First-principles data

r2SCAN+rVV10 gives a single Ni adatom on Au(111) under 1.5% of biaxial tension (remark: this method missed its lab check on metal adatoms) an adsorption energy referenced to the isolated gas-phase atom (negative if bound) of -3.123 eV.
r2SCAN+rVV10 gives the etch step (*Si)2(*SiCl)CCl + Cl2(g) → (*Si)2CCl2 + *SiCl2 (Cl2 breaking the C-Si dimer bond; C in place of the reacting Si atom) on Si(100)-(2×1):Cl with one Cl per dimer atom (A_cell = 1.18 nm²) a newly formed C–Cl bond distance in the product state of 1.80 angstrom and a newly formed Si–Cl bond distance in the product state of 2.09 angstrom.
rev-vdW-DF2//r2SCAN+rVV10 predicts that GaN(101̄0) with one NH₂ on each top Ga and one H on each top N, after adsorption of 1.0 HF per nm² (0.99 nm² slab cell) has a surface-modification-induced change in vacuum level relative to the electrostatic potential at the slab center of 0.28 eV.
ωB97M-V//ωB97X-D3(BJ) predicts that the gas-phase ligand exchange via proton transfer NbCl₅ + CH₃C(O)OH → Nb(CH₃C(O)O)Cl₄ + HCl (remark: this method missed its lab check on transition metals' reaction enthalpies) has a ΔH_rxn at 298 K of -34.6 kJ/mol, a ΔrG(100 °C, 1 bar) of -24.9 kJ/mol, a ΔrG(200 °C, 1 bar) of -22.2 kJ/mol, a ΔrG(300 °C, 1 bar) of -19.7 kJ/mol and a ΔrG(400 °C, 1 bar) of -17.2 kJ/mol.
r2SCAN on HSE06 geometries predicts that the (Ga_Sn–Ta_Sn) defect complex in tetragonal rutile stannic oxide (charge +1, spin 1/2, about Cs symmetry, nucleus: Sn with 6 O at 2.05 to 2.09 Å, 4.73 Å from the atom with the most spin, mean of 2 alike) (remark: the isotropic part lacks core polarization) has an a_iso(¹¹⁹Sn) of 37.7 MHz and a ¹¹⁹Sn dipolar hyperfine coupling T (A∥ = a_iso + 2T) of -0.62 MHz.
r2SCAN with half a core hole gives an O atom (neighbours Ga at 1.84 Å (which has 4 O), Ga at 1.89 Å (4 O), In at 2.20 Å (5 O); 2.44 Å from the defect) at an O vacancy (charge +2; the missing O was bonded to 3 Ga; nearest metals Ga at 2.1 Å, Ga at 2.6 Å, Ga at 2.7 Å, Ga at 3.1 Å and Ga at 3.4 Å) in amorphous In-Ga oxide (In:Ga = 1:5) (1 eV broadening, energy scale calibrated to ZnO's measured peak) (remark: such values missed their lab check; a learned potential made the glass; includes a lasting rearrangement of the glass) an onset energy of the oxygen K-edge NEXAFS spectrum at the 0.25 Mb level of 532.59 eV, an O K-edge XAS centroid (528–548 eV) of 538.80 eV, an O K-edge XAS peak position (1st of 4 peaks) of 534.6 eV, an energy position of oxygen K-edge XANES peak 2 of 4 of 536.9 eV, an energy of the 3rd of 4 absorption maxima at the oxygen K edge of 540.5 eV and an O K-edge XANES peak energy (peak 4 of 4) of 546.8 eV.
PBEsol on r2SCAN+rVV10 geometries gives a polar Pca2_1 ZrO₂(001) slab between the (110) faces of two molybdenum electrodes shorted together (8 cation planes thick, bcc Mo strained to fit the film, abrupt single-domain model, polarization counted from cubic fluorite, with 1/2 O added for each outermost cation at its top interface, polarized toward the top interface) (remark: not checked against measurements; includes any change in the interface's reconstruction) an uncorrected oxygen incorporation energy at the stoichiometric interface with respect to O₂ at 0 K of -4.17 eV per O added.
HISS predicts that W_Ga with added F near the a-HfO₂/a-InGaZnO₄ interface (depth in a-InGaZnO₄ = 6.1 Å, relative to interface 1) (remark: one site in one model; includes a wider rearrangement of the stack; an unsure charge correction; not checked against measurements) has an E_reaction (passivation, F₂ reservoir) at EF = E_midgap of amorphous InGaZnO₄, negative for exothermic of -1.45 eV and a defect passivation energy using HF precursor, 1/2 H₂ released, mid-gap Fermi level of amorphous InGaZnO₄ (negative = energy released) of 1.59 eV.
r2SCAN+rVV10//rev-vdW-DF2 predicts that the reaction Ni(iPr-amd)2(g) + Al(CH3)3(g) + 1/2 H2(g) → NiAl(s) + 2 CH3CH(CH3)NC(CH3)NC(CH3)CH3(g) + 3 CH4(g) (iPr-amd: N,N'-diisopropylacetamidinate) (remark: this method missed its lab check, putting depositions too far uphill) has a reaction energy (electronic) of -2.46 eV, a reaction free energy at 200 °C with each gas at 1 bar of -4.23 eV, a reaction free energy at 300 °C with each gas at 1 bar of -4.58 eV and a reaction free energy at 400 °C with each gas at 1 bar of -4.92 eV.
DFT-PBEsol predicts that randomly distributed substitutional Mg on Al sites in RhAl (rhodium aluminide) (space group Pm3̄m) (concentration 50% on the aluminum sublattice, 25.0 per 100 sites overall) has a g(EF), electronic density of states per atom at the Fermi level of 0.29 states/(eV atom).
rev-vdW-DF2 gives the band of the skeletal bend at CH bonded to two C and Co (mixed with the antisymmetric Co-C stretch of CH bonded to two C and Co; 2 modes per cell) at the reacting site after the step CoCp(CO)2 → Co(C5H5)(CO)* + CO* on bare Mo(110) (1.1 nm² cell) (remark: not checked against measurements; the product may have lower forms) an IR intensity per cell from the dynamic dipole normal to the surface of 0.6 km/mol.
PBEsol ΔSCF on r2SCAN+rVV10 geometries gives a Sn atom (bonded to 4 N, and to N of the surface) of intact adsorbed Sn(NMe2)4 on bare cubic TaN(100), distorted (coverage 0.65 per nm²) (remark: its lab check passed, but had no case like this; the thin slab distorts; the surface is metastable, as it has a lower form; the slab is probably too thin, so it may be 0.4 eV off; its calibration, in a metal, may not carry over; at best metastable, as a reacted form is lower) a Sn 3d5/2 binding energy (referenced to the Fermi level, calibrated to one measured line) of 486.44 eV.